Simulation summary

formula  symmetry  case  method  work function Φ [eV]
Nb5Mo3  P4/mmm  (110) surface, 11.3 Å film  optPBE-vdW  4.62
Nb2Ru3Al  P4/mmm  (110) surface, 8.7 Å film  DFT-HSE06  4.50